Simulation summary

At the MACE-MPA-0 (machine-learned potential) level, Mn3Fe5 in Pmm2 shows a polycrystalline shear modulus in the Voigt-Reuss-Hill approximation of 90.91 GPa, an isotropic Young's modulus in the Voigt–Reuss–Hill (VRH) scheme of 239.3 GPa, a Poisson's ratio (Voigt–Reuss–Hill average) of 0.316, a speed of sound (longitudinal, polycrystalline) of 6.201 km/s, a transverse acoustic velocity vT in polycrystalline form of 3.214 km/s and a Debye temperature from elastic constants of 489.6 K.
According to PET-OMAD-S (machine-learned potential), Na2LaSbTe3S in Pm has a polycrystalline shear modulus in the Voigt-Reuss-Hill approximation of 13.20 GPa, an isotropic Young's modulus in the Voigt–Reuss–Hill (VRH) scheme of 33.91 GPa, a Γ-point frequency of the computational cell's topmost phonon branch of 227.0 1/cm, a Poisson's ratio (Voigt–Reuss–Hill average) of 0.284, a speed of sound (longitudinal, polycrystalline) of 2.978 km/s and a transverse acoustic velocity vT in polycrystalline form of 1.636 km/s.
At the PET-MAD-S 1.6 (machine-learned potential) level, Pd8Te in I4/mmm shows a polycrystalline shear modulus in the Voigt-Reuss-Hill approximation of 30.33 GPa, an isotropic Young's modulus in the Voigt–Reuss–Hill (VRH) scheme of 85.51 GPa, a second-order elastic constant C11 of 227.0 GPa, a second-order elastic constant C12 of 107.7 GPa, a second-order elastic constant C13 of 139.4 GPa and a second-order elastic constant C33 of 192.4 GPa.
According to PET-OMAD-S (machine-learned potential), ScZrRuGa in P4mm has a polycrystalline shear modulus in the Voigt-Reuss-Hill approximation of 53.99 GPa, an isotropic Young's modulus in the Voigt–Reuss–Hill (VRH) scheme of 140.9 GPa, a second-order elastic constant C11 of 190.0 GPa, a second-order elastic constant C12 of 89.75 GPa, a second-order elastic constant C13 of 95.19 GPa and a second-order elastic constant C33 of 148.4 GPa.
According to PET-OMat-S (machine-learned potential), MnCo2Bi3S6 in C2/m has a polycrystalline shear modulus in the Voigt-Reuss-Hill approximation of 23.77 GPa, an isotropic Young's modulus in the Voigt–Reuss–Hill (VRH) scheme of 64.82 GPa, a Γ-point frequency of the computational cell's topmost phonon branch of 347.1 1/cm, a ΔH_mix relative to MnBiS2 (R-3m) and CoBiS2 (R-3m) of 3.285 meV/atom, a Poisson's ratio (Voigt–Reuss–Hill average) of 0.364 and a speed of sound (longitudinal, polycrystalline) of 4.072 km/s.
At the GGA-PBEsol level, GaAl4AsSb4 in R3m shows a polycrystalline shear modulus in the Voigt-Reuss-Hill approximation of 29.00 GPa, an isotropic Young's modulus in the Voigt–Reuss–Hill (VRH) scheme of 74.01 GPa, a second-order elastic constant C11 of 96.96 GPa, a second-order elastic constant C12 of 36.20 GPa, a second-order elastic constant C13 of 30.53 GPa and a second-order elastic constant C33 of 107.6 GPa.
At the SevenNet-l3i5 (machine-learned potential) level, ScAl3Te6 in R3 shows a polycrystalline shear modulus in the Voigt-Reuss-Hill approximation of 15.47 GPa, an isotropic Young's modulus in the Voigt–Reuss–Hill (VRH) scheme of 40.44 GPa, a Γ-point frequency of the computational cell's topmost phonon branch of 270.1 1/cm, a ΔH_mix relative to Sc2Te3 (R-3) and Al2Te3 (R-3) of 19.59 meV/atom, a Poisson's ratio (Voigt–Reuss–Hill average) of 0.307 and a speed of sound (longitudinal, polycrystalline) of 3.242 km/s.
At the PET-OMat-S (machine-learned potential) level, Ti6TaIn5 in Cmmm shows a polycrystalline shear modulus in the Voigt-Reuss-Hill approximation of 34.35 GPa, an isotropic Young's modulus in the Voigt–Reuss–Hill (VRH) scheme of 92.45 GPa and a Poisson's ratio (Voigt–Reuss–Hill average) of 0.346.
At the PET-OMat-S (machine-learned potential) level, TiTa2Si2 in P4/mbm shows a polycrystalline shear modulus in the Voigt-Reuss-Hill approximation of 116.8 GPa, an isotropic Young's modulus in the Voigt–Reuss–Hill (VRH) scheme of 289.9 GPa, a second-order elastic constant C11 of 329.1 GPa, a second-order elastic constant C12 of 101.4 GPa, a second-order elastic constant C13 of 128.2 GPa and a second-order elastic constant C33 of 309.1 GPa.
At the PET-OMAD-S (machine-learned potential) level, Sn6Ge2TeSe7 in I4/mmm shows a polycrystalline shear modulus in the Voigt-Reuss-Hill approximation of 22.54 GPa, an isotropic Young's modulus in the Voigt–Reuss–Hill (VRH) scheme of 59.50 GPa, a Γ-point frequency of the computational cell's topmost phonon branch of 145.8 1/cm and a Poisson's ratio (Voigt–Reuss–Hill average) of 0.320.
At the PET-OMat-S+D3(BJ) (machine-learned potential) level, Sn5S6Se4 in C2/m shows a polycrystalline shear modulus in the Voigt-Reuss-Hill approximation of 17.92 GPa, an isotropic Young's modulus in the Voigt–Reuss–Hill (VRH) scheme of 45.15 GPa and a Poisson's ratio (Voigt–Reuss–Hill average) of 0.260.
According to SevenNet-l3i5 (machine-learned potential), Ti5WCo4 in P4/mmm has a polycrystalline shear modulus in the Voigt-Reuss-Hill approximation of 22.42 GPa, an isotropic Young's modulus in the Voigt–Reuss–Hill (VRH) scheme of 64.36 GPa, a second-order elastic constant C11 of 202.4 GPa, a second-order elastic constant C12 of 144.8 GPa, a second-order elastic constant C13 of 151.2 GPa and a second-order elastic constant C33 of 193.3 GPa.